First-principles data

Crystal, Case, Method, Remark, Result
otherwise H-covered Si(110), "band of the Si-H stretch of SiH bonded to Si (one mode per cell) at the reacting site after the step SiH3* → SiH* + H2(g) (at two bonded surface atoms (Si-SiH3 and Si-H)), 1.3 nm² cell", r2SCAN+rVV10, "not checked against measurements; this method's intensities are noisy on Si and Ge, and weak ones by twofold or more; the product may have lower forms", "infrared intensity (per cell, field normal to the surface) 4.8 km/mol"
"SiO2(101) (α-cristobalite, 4.9 single silanols/nm²)", "band of the C-C stretch of CH bonded to two C and Hf (mixed with the rock of CH3 bonded to N; skeletal bend at Hf bonded to five C, two N and O; the lower in wavenumber of 2 such; one mode per cell) at the reacting site before the step O-Hf(C5H5)(NMe2)2* → O-HfH(C5H5)(NMe2)* + MeN=CH2 (earlier: HfCp(NMe2)3 binds at O-H and loses NMe2 as HNMe2), 1.6 nm² surface cell", DFT-PBEsol, "not checked against measurements; rough, from few k-points", "infrared intensity (per cell, summed over both in-plane directions) 0.2 km/mol"
β-Si3N4(0001) with 6.0 NH2 and 6.0 NH per nm², "band of the symmetric N-H stretch of weakly hydrogen-bonded NH2 bonded to Si (one mode per cell) at the reacting site after the step N-H* + SiMe2(NMe2)2 → N-SiMe2(NMe2)* + HNMe2, 1.5 nm² cell", r2SCAN+rVV10, not checked against measurements; the product may have lower forms, "infrared intensity (per cell, field normal to the surface) 31 km/mol"
"Ge(100)-(2×1):H,OH (one of each per dimer, OH at the same end of every dimer in a row)", "band of the antisymmetric deformation of CH3 bonded to N (mixed with the antisymmetric deformation of CH3 bonded to C; scissor of CH2 bonded to C and N; 6 modes per cell) at the reacting site after the step O-H* + Hf(NEtMe)4 → O-Hf(NEtMe)3* + HNEtMe, 1.3 nm² surface cell", DFT-PBEsol, not checked against measurements; the product may have lower forms, "infrared intensity (per cell, field normal to the surface) 6.7 km/mol"